Computed values

single silver atom on the (111) face of copper by transition-state theory on PBEsol with r²SCAN+rVV10's prefactor (remark: the same calculation in r2SCAN+rVV10 missed its lab check on barriers; only a scale, as the barrier is under 3 kT) => surface-diffusion hop rate per path, lowest-barrier direction, 25 °C 2.2e+11 s⁻¹, surface-diffusion hop rate per path, lowest-barrier direction, 100 °C 3.1e+11 s⁻¹, surface-diffusion hop rate per path, lowest-barrier direction, 250 °C 4.6e+11 s⁻¹, surface-diffusion hop rate per path, lowest-barrier direction, 400 °C 5.8e+11 s⁻¹
Li2AuBi (F-43m), r2SCAN structure by r²SCAN + spin-orbit coupling + Boltzmann transport with a constant mean free path (remark: not checked against measurements; the lattice has imaginary phonons at 295 K in one or more functionals) => orbital contribution to the transverse MR ratio (3-axis avg., B·λ = 100 T·nm) 1.8 %, orbital contribution to the transverse MR ratio (3-axis avg., B·λ = 1000 T·nm) 89 %, longitudinal orbital MR (three-axis average, field × mean free path = 100 T nm) 1.3 %, longitudinal orbital MR (three-axis average, field × mean free path = 1000 T nm) 41 %
alpha-quartz SiO2 (P3221), Cd on Si's site, with the pure elements as reservoirs by r²SCAN with HSE06 band edges + a polaron self-interaction correction (remark: not converged with the cell's size; not checked against measurements) => ΔH_f (E_F = E_VBM + E_g/2) 8.79 eV, lowest-formation-energy charge state at midgap -1 e
gas-phase dissociation GaF3(CO)⁺ (in loosely held pieces) → GaF2(CO) + F⁺ by ωB97M-V//ωB97X-D3(BJ) (remark: not checked against measurements; DFT may falsely share the charge between the ion's pieces) => dissociation energy D_0 10.38 eV
Ta₃S₂ (Aem2), structure optimized with r2SCAN, axes chosen so that b > a > c by r²SCAN + spin-orbit coupling (remark: its Fermi surface is small, so slight doping could change this greatly) => ballistic conductance per unit area across the (111) plane 0.0255 ×10¹⁵ S/m²
corundum (aluminium oxide), N at an interstitial site, charge 0, spin 1/2, about C1 symmetry, nucleus: Al with 6 O at 1.72 to 1.98 Å, 2.51 Å from the atom with the most spin by DD-PBE0 on HSE06 geometries => ²⁷Al quadrupolar coupling constant -15.6 MHz, site spin magnetisation (Voronoi-cell integration) 0.004 electrons
the aqueous cleavage of the Si-N bond of Si(OH)3-NHSiF3 (a cluster model of silicon nitride) by F⁻, 3 further explicit waters, etchant at 1 mol/L, associative path by PBE0-D3(BJ)/SMD//B3LYP-D4 (remark: this method missed its lab check; the change with temperature is unreliable; ωB97M-V's Si-N barriers are far below those from measured etch rates) => decadic logarithm of the Eyring–Polanyi rate per bond in s⁻¹ at 80 °C with etchant at 1 mol dm⁻³ 0.7
1T-SnSe₂ (monolayer, free-standing), defect: O adatom by dielectric-dependent range-separated hybrid r²SCAN (remark: the defect holds the carrier little better than the perfect sheet does; the same atoms are lower as another defect; one charge is never the lowest in HSE06 (negative U); such values missed their lab check) => trap level E_t − E_v (+1/0) 0.36 eV, trap depth E_c − E_t (+1/0) 2.00 eV, (+1/0) charge transition level relative to the vacuum level -6.68 eV
EtNH2 adsorbed on amorphous HfO2 with 6.7 OH per nm², coverage 0.84 per nm², intact by r²SCAN+rVV10 (remark: not checked against measurements; one small patch, and a learned potential made the glass) => adsorption energy (negative if bound) -1.35 eV
single Mo atom adsorbed on the Co(0001) surface at a biaxial tensile strain of 3% by RPBE (remark: the same calculation in r2SCAN+rVV10 missed its lab check on metal adatoms; functionals disagree on its spin) => adsorption energy referenced to the isolated gas-phase atom (negative if bound) -3.482 eV
hydrogen-passivated Si(100)-2×1 surface with a single H on every dimer atom, reacted N2O (split into N2 (with no bond to the surface) and O (on Si)), coverage 0.85 × 10¹⁴ cm⁻² by r²SCAN on r²SCAN+rVV10 geometries (remark: other products may be lower) => ΔE_vac relative to the adsorbate-free surface 0.07 eV
O vacancy–F complex near the amorphous Al₂O₃/bixbyite In₂O₃(001) interface, a-Al₂O₃ side of interface 1, d = 0.1 Å by r2SCAN (remark: one site in one model; a nearby site is lower; a lower state of another sort isn't counted; a lower structure may be missing; not checked against measurements) => passivation reaction energy with respect to F₂ molecules, with the Fermi level at midgap of bixbyite In₂O₃ (negative = exothermic) -3.66 eV, passivation reaction energy (negative if exothermic) from HF, releasing 1/2 H2 (Fermi level at mid-gap of bixbyite In2O3) -0.84 eV
atomic O adsorbed on Mo(110) precovered with 1.1 PhEt per nm², 1.75 nm² cell, PhEt: ethylbenzene by rev-vdW-DF2 (remark: this method missed its lab check on clean surfaces; the clean surface's cell may differ in width) => ΔE_ads relative to the clean surface (positive = weaker adsorption) -0.03 eV
reaction Al(CH3)(Cp)* → Al(CH3)* + (Cp)* on Al/Rh-terminated RhAl(110) by optB88-vdW//rev-vdW-DF2 (remark: the same calculation in rev-vdW-DF2 missed its lab check) => forward activation barrier from the adsorbed reactant 0.21 eV
amorphous HfF4, ligand transfer F* + HCl → Cl* + HF, which hands Cl to a top Hf atom (originally bonded to 6 F), 1.39 nm² cell by RPBE//r²SCAN+rVV10 (remark: not checked against measurements; one site of one small amorphous model) => pre-reaction adsorption energy, negative for a bound state 0.12 eV, ΔE_rxn (separated reactants → separated products) 0.33 eV, ΔE_rxn (separated reactants → adsorbed products, before desorption) 0.42 eV, E_des(product) -0.09 eV
Sc in place of Al paired with a vacancy of N at the 180° domain wall on (10-10) in wurtzite AlN, the zigzag inversion boundary IDB*, charge +1, defect at (0.333, 0.667, 0) and (0.667, 0.333, 0) of the non-polar parent's cell, one defect per 93 Å² of wall by PBEsol on r²SCAN+rVV10 geometries (remark: not checked against measurements; uncorrected for its images' field, which can attract the wall) => E_bind (defect–wall, positive when attractive) 0.232 eV, absolute difference in defect energy between the two domains 0.001 eV
amorphous InGaZnO₄ generated with a cooling rate of 3 K/ps, Ga atom (bonded to 4 O; 3.90 Å from the defect) at interstitial H (charge -1; as a hydroxyl; nearest metals Ga at 2.5 Å, Zn at 2.5 Å, In at 2.6 Å, In at 2.6 Å and Zn at 3.3 Å) by HSE06 on r²SCAN geometries (remark: such values missed their lab check; a learned potential made the glass; it may ionize in a larger cell; metals trap two of the electrons, and in HSE06 such forms are almost never as stable as charge +1) => ⁷¹Ga C_Q 18.7 MHz
gaseous AsF2Cl, name: chlorodifluoroarsine by binary-encounter-Bethe (BEB) theory on Hartree-Fock orbitals with an ωB97M-V threshold (remark: not checked against measurements) => total electron ionization cross section at 100 eV 7.48 Å², total electron ionization cross section at 200 eV 6.32 Å², total electron ionization cross section at 500 eV 3.91 Å², total electron ionization cross section at 1000 eV 2.42 Å²
Sr-doped wurtzite ZnO with Sr on 33.3% of cation sites, unstressed, disorder represented by a single Zn₃₂Sr₁₆O₄₈ quasirandom cell by r²SCAN+rVV10 (remark: not checked against measurements) => a-axis lattice parameter 3.456 Å, c-axis lattice constant 5.414 Å
otherwise H-covered Ge(001)-2×1, reaction SiH4(g) → SiH3* + H* (dissociative adsorption) at the two atoms of one dimer (bare Ge and bare Ge), 2.56 nm² cell by HSE06-D3(BJ)//r²SCAN+rVV10 (remark: r2SCAN+rVV10 missed its lab check on barriers) => energy barrier measured from the adsorbed state 0.62 eV, TS energy vs. separated reactants 0.17 eV, barrier for the reverse reaction 1.96 eV, effective energy barrier (largest climb from any state to any later state on the path) 0.62 eV
RuAl (ruthenium monoaluminide) (Pm3̄m), freestanding 1.12-nm-thick (111)-oriented thin film, thickness 13 atomic layers, two Al-terminated surfaces, plus an ordered top-side Cl adlayer, areal density 6.5 at./nm² by r2SCAN (remark: not checked against measurements) => E_ads per Cl atom (vs. ½ Cl₂, negative = exothermic, ZPE excluded) -2.62 eV
C (Fd-3m), Mg on C's site, charge +1, 3 unpaired electrons, no free-carrier scattering, 1e20 defects/cm³ by r²SCAN + T-matrix and Boltzmann transport (remark: this method missed its lab check on dopants that give free carriers; leaves out scattering by the defect's spin or reorientation) => k_L (T = 200 K) 1030 W/mK, k_L (T = 400 K) 525 W/mK, k_L (T = 600 K) 438 W/mK
Ba₅Ga₅Sn (P6̄m2), r²SCAN geometry by r²SCAN + spin-orbit coupling + Boltzmann transport with a constant mean free path (remark: the same calculation in r2SCAN missed its lab check; may not be converged) => low-field Hall coefficient R_0 for H ∥ a at T = 295 K 14.9 ×10⁻¹⁰ m³/C, ordinary Hall coefficient R_0 in the low-field limit (T = 295 K, H ∥ c, negative for electrons) -3.94 ×10⁻¹⁰ m³/C, direction-averaged ordinary low-field Hall coefficient R_H at 295 K (negative for electrons) 8.61 ×10⁻¹⁰ m³/C
wurtzite GaN co-doped with Ca (16.7% of cation sites) and Zr (16.7% of cation sites), unstressed, disorder represented by a single Ga₃₂Ca₈Zr₈N₄₈ quasirandom cell by PBEsol (remark: the same calculation in r2SCAN+rVV10 missed its lab check) => high-frequency dielectric constant perpendicular to the c axis 6.53, ε∞ (E ∥ c) 6.66
aqueous-phase Ge–H bond breaking induced by OH⁻ in the Ge(SiH₃)₂(OH)–H cluster representing SiGe, 3 added explicit waters, c(etchant) = 1 mol/L, along the associative path by LC-ωPBE-D3(BJ)/SMD//B3LYP-D4 (remark: this method missed its lab check; no saddle was found, so a constrained structure stands in for it) => ΔG‡(TS2) with respect to the separated reactants for Ge–H bond scission at 25 °C 107.3 kJ/mol
amorphous In-Ga-Zn oxide (In:Ga:Zn = 10:1:1), In atom (bonded to 6 O at 2.15 to 2.22 Å), defect-free, quenched sample 1 by HSE06 on r²SCAN geometries (remark: such values missed their lab check, which had only other elements; a learned potential made the glass) => C_Q(¹¹⁵In) -37 MHz
TiAlN2 (I41/amd), interstitial O, O takes a site of N and pushes that atom out, under 1 bar of O2, if no compound forms by r²SCAN+rVV10 on rescaled r²SCAN geometries (remark: not checked against measurements) => base-10 logarithm of the solid solubility of oxygen at 100 °C in atoms per matrix atom -11.3, base-10 logarithm of the solid solubility of oxygen at 400 °C in atoms per matrix atom -8.4, base-10 logarithm of the solid solubility of oxygen at 800 °C in atoms per matrix atom -7.0
CuAu-I ordered InGaAs₂, Ga vacancy defect, M_tot = 0 μ_B at q = -1, M_tot = 1 μ_B at q = -2 by r2SCAN (remark: the spin is unsure; may be a broken-symmetry spin state; depends on the cell's size; from an extrapolated curve; such values missed their lab check) => relaxation energy in charge state -1, from the equilibrium geometry of charge state -2 0.08 eV, S_HR in charge state -1, from the geometry of charge state -2 8.2
(0001) surface of β-Si₃N₄ bearing 6.0 NH₂ and 6.0 NH per square nanometer, band of the rock of CH3 bonded to N (the 4th highest in wavenumber of 4 such; one mode per cell) at the reacting site after the step N-H* + SiMe3(NMe2) → N-SiMe2(NMe2)* + CH4, simulation cell of 1.5 nm² by PBEsol (remark: not checked against measurements; the product may have lower forms; rough, from few k-points) => IR intensity per cell summed over both in-plane directions 0.9 km/mol
PtAl (P213), 0.2 at.% excess Pt by RPBE + dilute-defect thermodynamics (remark: the same calculation in r2SCAN missed its lab check on diffusion in compounds; a lower path may exist) => Q_eff for diffusion via divacancies at 300 °C, E_f + E_m 3.65 eV
gas-phase dissociative ionization e⁻ + ZrCl2(NMe2) → ZrCl(NMe2)⁺ + Cl + 2 e⁻ by PBE0-D3(BJ)//ωB97X-D3(BJ) (remark: not checked against measurements) => thermochemical threshold E_th(0 K) 11.56 eV
reaction Ir(MeCp)(cod)* + O* → Ir(cyclo[CCH2CH2CHCHCH2CH2CH])(MeCp)* + OH* on Ir(111), cod: 1,5-cyclooctadiene by optB88-vdW//rev-vdW-DF2 (remark: this method puts whole depositions too far uphill) => reaction energy at infinite separation of the adsorbed species -2.23 eV